Within learned potential, on a structure that it relaxed and DFT didn't, the (0 0 1) face of Nd1 Ni4 Si4 Sm1 (space group P4/mmm) is found to have a MLIP adsorption energy E$_{ads}$ of H at the MLIP-relaxed geometry of -0.22 eV, a MLIP adsorption energy E$_{ads}$ of N at the MLIP-relaxed geometry of -1.43 eV and a difference in adsorption energies E$_{ad}$(H) − E$_{ad}$(N) predicted by an ML potential on its own relaxed structures of 1.21 eV.
an MgO/NiO/MgO/Pd(100) slab strained 2% in tension was studied in PBE+U, where its φ equals 3.36 eV, its ordering energy equals 89.8 meV and its W$_{sep}$ equals 0.743 J/m^2.
ZrGa2Ge (space group I4/mmm) was studied in DFT (r2SCAN), where its volume per atom equals 17 Å^3/atom.
Within DFT (r2SCAN), A15 Mo3Al (space group Pm-3n) is found to have a crystal density of 8.64 g/cm3, an energy relative to competing phases of -128 meV/atom, a cohesive energy E$_c$ of 5.38 eV atom⁻¹ and a total DOS at the Fermi energy of 0.43 per eV per atom. In experiments on it, the density is 8.2 g/cm³.
InAs strained by −1.5% and capped with MgCd$_3$S$_3$Te, cation layer first was studied in DFT-PBEsol, where its magnitude of the barrier strain equals 0.682 %.
scheelite-type PbWO4 (space group I41/a) was studied in HSE06+D3, where its net spin moment equals 0.0 μ_B/atom.
Hg1 O4 U1 (space group Cmmm) was studied in r2SCAN+rVV10, where its volume per atom equals 15 Å^3/atom.
Within DFT (r2SCAN), hexagonal LaCl$_3$ is found to have a formation energy from the elements of -2.8 eV atom⁻¹. Experiment gives it a formation enthalpy of -2.858 eV/atom (298 K).
The (0 0 1) face of As4 Gd3 Rh4 (space group Pmmm) was studied in RPBE, where its RPBE ΔE$_{ads}$(*H) equals -0.12 eV, its energy of adsorption of CH$_3$ (GGA-RPBE) equals 0.69 eV and its RPBE adsorption energy of H relative to that of CH$_3$ equals -0.81 eV.
Within r2SCAN+rVV10, Li4 S4 Si1 (space group Pnma) is found to have a crystal density of 1.90 g/cm3, an energy relative to competing phases of -32 meV/atom and a cohesive energy E$_c$ of 3.96 eV atom⁻¹. Measurements on it find a density of 1.864 g/cm³ (orthorhombic, calculated from X-ray cell).
Within DFT (r2SCAN), BaPdAs (space group P213) is found to have a formation energy from the elements of -1.1 eV atom⁻¹.
Pd$_3$Cu on Pd(111) with an applied strain of +1.4% was studied in our DFT code (PBE), where its mean d-band energy equals -1.72 eV, its energy change of the most favourable swap with the second atomic layer equals -0.18 eV, its deviation of OH above the scaling line equals -0.11 eV and its overpotential η of oxygen reduction equals 1.30 V.
Within DFT (r2SCAN), Cu2 Ga1 (space group P-62m) is found to have a volume per atom of 13 Å^3/atom.
Zr2ReCu (space group Fm-3m) was studied in r2SCAN+rVV10, where its volume per atom equals 18 Å^3/atom.
Within DFT (r2SCAN), ordered ThSe$_{0.5}$S$_{0.5}$ (space group R-3m) is found to have a volume per atom of 25 Å^3/atom.
K2NaAlH6 (space group Fm-3m) was studied in DFT (r2SCAN), where its crystal density equals 1.71 g/cm3, its energy relative to competing phases equals -31 meV/atom and its cohesive energy E$_c$ equals 2.38 eV atom⁻¹.
The (1 1 0) face of Co2 Hf1 Lu1 (space group Fm-3m) was studied in DFT (r2SCAN), where its WF equals 4.0 eV.
Within HSE06 defect energies in mass action, Cd-doped (10^16.7 cm⁻³) InSe alloyed with 40% GaSe and grown at 650 °C with an anion share of 0.89 is found to have a log10 of the free hole concentration p in cm⁻³ of 16.11, a base-10 logarithm of the compensating charge per cubic centimeter of 14.69, a log10 of the solid solubility limit in atoms/cm³ of 16.89 and a thermodynamic supersaturation of -0.0574 eV.
Within VASP (PBEsol), Na-doped SnSe (10^19.6 cm⁻³) grown at 700 °C with an anion share of 1 is found to have a log10 of the free hole concentration p in cm⁻³ of 20.50, an acceptor binding energy of 0.00147 eV, a base-10 logarithm of the compensating charge per cubic centimeter of 15.72 and a thermodynamic supersaturation of -0.412 eV.
Within DFT (r2SCAN), the (20-21) face of Cu1 S1 (space group P6$_3$mc) is found to have a γ$_{surf}$ of 0.6 J/m^2.
WOs2 (space group P21/m) was studied in DFT (r2SCAN), where its net spin moment equals 0.0 μ_B/atom.
Within DFT-PBE, the TiC-gated HfO$_2$/SiO$_2$ bilayer (2.8 nm/0.6 nm) containing 2 cap-plane Ta along with 3 O-plane and 4 contact-plane vacancies is found to have a W$_{sep}$ of 10.3 J/m^2.
Within DFT (r2SCAN), La1 N1 (space group Pnma) is found to have a net spin moment of 0.0 μ_B/atom.
Within hybrid DFT (HSE06), Be4 K1 La1 N4 (space group I4/mcm) is found to have a theoretical band gap of 2.9 eV.
Within DFT (r2SCAN), Cu1 Nd1 O1 Se1 (space group P4/nmm) is found to have a compression modulus of 86 GPa.
Within VASP (PBEsol with hybrid band edges), Be-doped BP (10^19.1 cm⁻³) grown at 1100 °C with an anion share of 0.7 (remark: in holes, at the solubility limit) is found to have a log₁₀ of the upper limit on doping in cm⁻³ of 18.38.
Yb3SiO (space group Pnma) was studied in r2SCAN+rVV10, where its crystal density equals 9.49 g/cm3, its energy relative to competing phases equals -15 meV/atom, its cohesive energy E$_c$ equals 4.57 eV atom⁻¹ and its total DOS at the Fermi energy equals 0.39 per eV per atom.
Within DFT-PBEsol, Bi1 F1 O1 (space group P-43m) is found to have a formation energy from the elements of -1.8 eV atom⁻¹.
Ca1 I4 Li1 Na1 (space group P2/m) was studied in DFT-PBE, where its net spin moment equals 0.0 μ_B/atom.
Ca2 Cd1 F6 (space group Immm) was studied in DD-r2SCANH with spin-orbit coupling, where its theoretical band gap equals 10.3 eV.
Within r2SCAN+rVV10, I1 La2 Lu1 O4 (space group P4/mmm) is found to have a net spin moment of 0.0 μ_B/atom.
Within VASP (PBEsol with hybrid band edges), beryllium-doped AlP with a dopant concentration of 10^17.23 cm⁻³, annealed at 550 °C after growth at 650 °C, an anion share of 0.57 and a hydrogen partial pressure of 10^−1 bar is found to have a log10 of the free hole concentration p in cm⁻³ of 15.85, a base-10 logarithm of the compensating charge per cubic centimeter of 16.89 and a thermodynamic supersaturation of -0.273 eV.